Simulation summary

Mg2SnSiN4 (space group I-4), -4.5% biaxial strain in the (001) plane by PBEsol => low-frequency dielectric constant 9.1
γ-Ge2SiN4, biaxially strained by -0.75% in the (001) plane by PBEsol => low-frequency dielectric constant 15.4